Computed values

Sr on Hf's site next to W on Hf's site in monoclinic HfO2 [P21/c] (charge -2, spin 1, about C1 symmetry, nucleus: O with 1 W at 1.97 Å, 1 Hf at 2.00 Å and 1 Sr at 2.43 Å, 1.97 Å from the atom with the most spin) was studied in hybrid DFT (HSE06), where its a_iso(¹⁷O) equals 0.96 MHz, its electron–nuclear dipolar coupling constant T for ¹⁷O (A∥ = A_iso + 2T) equals -2.80 MHz, its electric quadrupole interaction constant eQV_zz/h of O-17 equals -3.06 MHz, its EFG asymmetry parameter η equals 0.58, its integrated spin magnetization in the atom's Voronoi volume equals 0.070 electrons and its PAW-sphere p spin population of the atom equals 0.019 electrons.